Simulation summary

Q: What does r2SCAN+rVV10 give for La4Sb2N (I4/mmm)?
A: The states at the Fermi level is 0.61 per eV per atom.

Q: What does r2SCAN+rVV10 give for Cl2Cs3I5Sn2 (I4/mmm)?
A: The volume is 46.6 Å³ per atom.

Q: What does r2SCAN + spin-orbit coupling give for ordered K0.5Li0.5YCl4 (P2/m)?
A: The r2SCAN gap with the coupling is 4.62 eV.

Task: estimate the DFT-r2SCAN result for Ca2CuPd4Sb3 (P-4m2).
Answer: quadrupole coupling size (Cu) 12.4 MHz and highest NQR line (Cu) 6.19 MHz

Q: What does DFT-r2SCAN give for CoNiP2Zr4 (Pm)?
A: The largest spin moment within a sphere is 0.92 μB.

Q: What does DFT-r2SCAN give for B4RuYb (Pbam)?
A: The states at the Fermi level per eV per atom of its element (Yb 5d) is 0.11, the states at the Fermi level per eV per atom of its element (Yb 4f) is 1.80, the states at the Fermi level per eV per atom of its element (Ru 4d) is 0.58 and the states at the Fermi level per eV per atom of its element (B 2p) is 0.091.

Task: estimate the r2SCAN+rVV10 result for AlIn2Se4 (I-42m).
Answer: resistivity times mean free path along worst axis 52.2 ×10⁻¹⁶ Ω m²

Q: What does r2SCAN+rVV10 give for Rb2S6U3 (C2/m)?
A: The magnetisation is 0.28 T and the spin polarisation at Fermi level is 100 %.

Q: What does r2SCAN+rVV10 give for As2OS2 (P-1)?
A: The elastic constant (C44) is 30.1 GPa, the elastic constant (C55) is 10.3 GPa, the elastic constant (C66) is 13.6 GPa, the elastic constant (C14) is -3.8 GPa, the elastic constant (C15) is 1.5 GPa and the elastic constant (C16) is 1.5 GPa.

Task: estimate the DFT-r2SCAN result for Cl6K2NaSb (P21/c).
Answer: r2SCAN gap without the coupling 3.66 eV

Q: What does DFT-r2SCAN give for Ca2Ir3ZnGe4 (P-4m2)?
A: The mean Bader basin volume (Ca) is 13.3 Å³, the mean Bader basin volume (Ir) is 24.6 Å³, the mean Bader basin volume (Zn) is 14.4 Å³ and the mean Bader basin volume (Ge) is 16.8 Å³.

Q: What does r2SCAN+rVV10 give for CmSbSe (P4/nmm)?
A: The volume is 25.9 Å³ per atom.